Computed values

crystal	symmetry	method	remark	highest phonon wavenumber at q = 0 (without LO–TO splitting) [cm⁻¹]
Li$_{2}$O$_{4}$PbZn	I$\bar{4}$2m, No. 121	SevenNet-0 (machine-learned potential)	without LO-TO splitting	515